DSH run on CsNiC2N2Br (I4/mmm) finished: computed largest gap near EF = 4.820 eV, computed E_gap (HOMO-LUMO) = 4.820 eV, max. atomic spin moment ms = 1.807 μB